Simulation summary

| compound | symmetry | theory | V/N [A^3/atom] |
|---|---|---|---|
| orthorhombic PtVB₅P₆O₂₆ | Pnc2 | r2SCAN meta-GGA | 11.5 |
| tetragonal intermetallic SmPd₅Ag₄ | P4/mmm | r2SCAN meta-GGA | 17.0 |
| trigonal titanium vanadium chloride (TiV₂Cl₆) | P3̄1m | r2SCAN+U+rVV10 | 22.1 |
| rhombohedral indium aluminum bismuth antimonide (In₂Al₃BiSb₄) | R3m | HSE06+D3 | 30.6 |